With optB88-vdW//r2SCAN+rVV10, we obtain for the reaction O-H* + MoCl5 → O-MoCl4* + HCl at a full inhibitor layer of aniline (bound by aniline + OH* → C6H6N* + H2O; 4.2 per nm²), less one molecule per cell, on Cu2O(100) with 5.6 bridging OH per nm² (a model of copper's native oxide) (1.43 nm² cell) (remark: not checked against measurements; an unconfirmed saddle; the adsorbed precursor is ionized, so this holds only at about one per cell) a surface reaction barrier starting from the adsorbed state of 1.28 eV.

With r2SCAN+rVV10, we obtain for the etch step CCl4(g) → CCl3 (on 2 Ta) + Cl (on 1 Ta), where the CCl3 is held only through its Cl, with no bond from its C to the surface (CCl4 breaking its C-Cl bond) on bare cubic TaN(100), distorted (periodic surface cell, 1.54 nm² in area) (remark: not checked against measurements; no saddle was found; the ideal slab's distortion is peculiar to this cell) an activation energy from the initial state of 0.00 eV.

Calculations on the reaction GaCl3(g) + H* → GaCl2* + HCl(g) (exchange with a surface group; the two bonds swap partners) at a surface Ge atom next to Si on Si(001)-2x1:H (slab model with a 2.36 nm² lateral cell) with RPBE//r2SCAN+rVV10 (remark: not checked against measurements) yield a barrier height referenced to the adsorbed state of 1.13 eV, a transition-state energy relative to the separated reactants of 1.22 eV, an Ea,rev (from adsorbed products) of 0.78 eV and an energetic span δE, max(Ej − Ei) with state j after state i, desorption included of 1.22 eV.

Calculations on the reaction Si2Cl6(g) → Si2Cl5* + Cl* (dissociative adsorption) at the two atoms of one dimer (bare Si and bare Si) on otherwise H-covered Si(001)-2×1 (2.36 nm² cell) with RPBE//r2SCAN+rVV10 (remark: r2SCAN+rVV10 missed its lab check on barriers) yield an E_act (adsorbed reactants → TS) of 0.62 eV, a transition-state energy relative to the separated reactants of 1.13 eV, a ΔE‡_rev of 2.50 eV and an effective activation barrier E_eff (maximum height of any state above any preceding state) of 1.13 eV.

With rev-vdW-DF2//r2SCAN+rVV10, we obtain for the reaction C2H5O* + H2 → EtOH + H* at a full inhibitor layer of ethanol (bound by EtOH + OH* → C2H5O* + H2O; 4.1 per nm²) on a-TiO2 slab with 4.1 surface OH per nm² (1.46 nm² of surface per supercell) (remark: r2SCAN+rVV10 missed its lab check on layers' densities and losses; one patch of a glass that a learned potential made) a surface reaction barrier starting from the adsorbed state of 1.42 eV, a transition-state energy relative to the separated reactants of 1.34 eV, an adsorbed-product state energy with respect to the isolated reactants of 1.17 eV, an overall reaction energy, separated reactants to separated products of 1.52 eV and a gaseous product desorption energy of 0.36 eV.

With HSE06-D3(BJ)//r2SCAN+rVV10, we obtain for the reaction MoOF5* + H2 → MoHOF4* + HF on amorphous Al2O3 with 7.2 OH per nm², carrying the product of MoF6 → MoF5* + F* (with one of the surface's O pulled off it and onto the Mo in the product's settled form, so that the unit has no bond to the surface) (1.11 nm² of surface per supercell) (remark: not checked against measurements; one patch of a glass that a learned potential made; the precursor's own reaction is doubtful; the slab has a lower form) a surface reaction barrier starting from the adsorbed state of 1.71 eV, a transition-state energy relative to the separated reactants of 1.59 eV, an adsorbed-product state energy with respect to the isolated reactants of 0.49 eV, an overall reaction energy, separated reactants to separated products of 0.97 eV and a gaseous product desorption energy of 0.48 eV.

Calculations on the reaction O-H* + Ru(EtCp)2 → O-Ru(EtCp)* + EtCpH (Ru(EtCp)2 = bis(ethylcyclopentadienyl)ruthenium) on amorphous MoO3, OH coverage 4.1 nm⁻² (native MoOx model) (1.46 nm² of surface per supercell) with r2SCAN+rVV10 (remark: this method missed its lab check on barriers; an electron probably moves on adsorption; its electronic state is in doubt; one patch of a glass that a learned potential made; the adsorbed molecule is an ion) yield a surface reaction barrier starting from the adsorbed state of 1.35 eV.

Calculations on the reaction O-H* + (O)2HfCl2* → (O)3HfCl* + HCl (later ligand exchange; following O-H* + HfCl4 → O-HfCl3* + HCl and then O-H* + O-HfCl3* → (O)2HfCl2* + HCl; the grafted Hf is bonded to two O and one OH of the surface) on amorphous SiO2 with an areal OH density of 4.1 groups/nm² (slab model with a 1.45 nm² lateral cell) with r2SCAN+rVV10 (remark: this method missed its lab check on barriers; one patch of a glass that a learned potential made) yield an activation energy of 0.97 eV, an Ea,rev (from adsorbed products) of 0.31 eV and an energetic span δE, max(Ej − Ei) with state j after state i, desorption included of 1.32 eV.

With RPBE//r2SCAN+rVV10, we obtain for the etch step CH3F(g) → CH3 (on 1 O) + F (on 1 Ir) (CH3F breaking its C-F bond) on pristine IrO2(110) surface (periodic surface cell, 1.20 nm² in area) (remark: not checked against measurements; a lower path may exist; a structure isn't fully relaxed) an E(TS) − E(adsorbed state) of 1.27 eV, a transition-state energy relative to the separated reactants of 1.03 eV and a backward reaction barrier of 2.51 eV.

Calculations on the reaction Si-O + H2O → Si-OH + H-O of one molecule with one Si-O bond in amorphous-phase La2Si2O7 (one site chosen for a low-lying TS, bond length 1.59 Å, attacked Si neighbors: 4 O, leaving O neighbors: 1 Si + 2 La, angles to the bond: 105°, 141°) with r2SCAN on r2SCAN+rVV10 geometries (remark: barely checked against measurements; a learned potential made the glass; other bonds change too; probably about 0.2 eV too low, to judge by coupled cluster on molecules; the search is unsure in glasses with a metal; includes the molecule's move from another atom, where it may react more easily; the attacked bond doesn't fully break; a higher saddle may lie on the way) yield an energy barrier relative to the most stable pre-reaction complex at the bond of 0.72 eV.

Calculations on the reaction O-H* + Zr(NMe2)4 → O-Zr(NMe2)3* + HNMe2 (first ligand exchange) on hydroxylated wurtzite ZnO(0001) with 5.6 bridging OH/nm² (slab model with a 1.08 nm² lateral cell) with rev-vdW-DF2//r2SCAN+rVV10 (remark: r2SCAN+rVV10 missed its lab check on barriers; other bonds change too; the polar slab has an unscreened field) yield an activation energy from the start of the reaction path of 0.15 eV, a transition-state energy relative to the separated reactants of -2.30 eV, an Ea,rev (from adsorbed products) of 0.74 eV and an energetic span δE, max(Ej − Ei) with state j after state i, desorption included of 0.35 eV.

Calculations on the reaction C5H14NSi* + H2 → SiMe3(NMe2) + H* at a full inhibitor layer of (dimethylamino)trimethylsilane (bound by SiMe3(NMe2) → SiC5H14N* + ½ H2; 1.8 per nm²) on bare Pt(111) surface (1.67 nm² of surface per supercell) with r2SCAN+rVV10 (remark: this method missed its lab check on layers' densities and losses) yield a surface reaction barrier starting from the adsorbed state of 0.24 eV, a transition-state energy relative to the separated reactants of 0.18 eV, a largest step barrier relative to a minimum on the path of 0.82 eV, an adsorbed-product state energy with respect to the isolated reactants of -0.58 eV, an overall reaction energy, separated reactants to separated products of 0.71 eV and a gaseous product desorption energy of 1.29 eV.

Calculations on the reaction thiophene → C4H4S* (with its ring open) on bare Ru(0001) surface (1.01 nm² of surface per supercell) with r2SCAN+rVV10 (remark: this method missed its lab check on barriers) yield a surface reaction barrier starting from the adsorbed state of 0.24 eV and a transition-state energy relative to the separated reactants of -2.72 eV.

With r2SCAN+rVV10, we obtain for the reaction SiH4(g) → SiH3* + H* (dissociative adsorption; SiH3 goes to the Ga adatom and H to the Ga rest atom) at an adatom and the nearest rest atom (bare Ga and bare Ga) on GaN (0001) surface, 2×2, Ga adatoms, otherwise adsorbate-free (slab model with a 1.05 nm² lateral cell) (remark: this method missed its lab check on barriers; other bonds change too) a barrier height referenced to the adsorbed state of 0.32 eV, a transition-state energy relative to the separated reactants of -0.25 eV and a ΔE‡_overall, largest rise from any state to a subsequent one of 0.32 eV.

With HSE06-D3(BJ)//r2SCAN+rVV10, we obtain for the etch step *HfBr + HBr(g) → *HfBr-Br + H (on 1 O) (HBr splitting its H-Br bond; once the site has reacted with 1 HBr) on m-HfO2(-111), clean surface (periodic surface cell, 1.31 nm² in area) (remark: not checked against measurements; the saddle may be that of another motion) a barrier height above an intermediate of 0.37 eV and a transition-state energy relative to the separated reactants of -0.46 eV.

Calculations on the reaction aniline → C6H6N* + H* (by C-H scission) on bare W(110) surface (1.13 nm² of surface per supercell) with rev-vdW-DF2//r2SCAN+rVV10 (remark: r2SCAN+rVV10 missed its lab check on barriers) yield a surface reaction barrier starting from the adsorbed state of 0.86 eV and a transition-state energy relative to the separated reactants of -2.34 eV.